Computed values

We ran HSE06@PBE on a (100) film of NaHS (about 11 Å thick (on the ordered crystal's own axes), with Ag for the outermost Na) and found that its calculated electronic band gap is 2.91 eV.

When a N substitutional on O (NO) (site 3 of 4) in ordered Zr0.25Ti0.75O2 (P2, no. 3) (1-in-16 replacement) is calculated with B3LYP, the calculated ε(lowest unoccupied) − ε(highest occupied) is 2.603 eV, the net spin magnetic moment per cell is 1 Bohr magnetons and the maximum local spin moment is 0.619 Bohr magnetons.

When a 2D sheet of TaMoSe4 (Pmmn, no. 59) (N = 2 layers) is calculated with optB88-vdW, the workfunction is 5.59 eV.

When CaF2-type NiSi2 is calculated with LDA, the density of states within about 0.2 eV of the Fermi energy is 0.305 states/eV per atom and the mean magnitude of the group velocity on the Fermi surface is 6.974 10⁵ m/s.

When CsRbGeF6 (F-43m) is calculated with PBE, the calculated electronic band gap is 5.96 eV.

When an ordered Mg0.5Zn0.5Se(10-10) slab (R-3m, no. 166) (4.4 Å slab) is calculated with PBEsol+D3(BJ) (remark: doubtful: the gap is so narrow that the bands may be crossed or inverted), the calculated electronic band gap is 0.02 eV.

When a neutral S vacancy (site 3 of 7) in Hf2Pt2S7Se (P1) (24-atom cell, from the pure elements) is calculated with LDA (remark: doubtful: it includes the strain energy of another functional's geometry), the E_form is 1.89 eV.

When ordered Sc0.5Al0.25In0.25N (Pmm2, no. 25) is calculated with revPBE (remark: doubtful: it includes the strain energy of another functional's geometry), the ΔH_mix relative to ScInN2 (Pmmn) and ScAlN2 (Pmmn) is 61.99 meV/atom.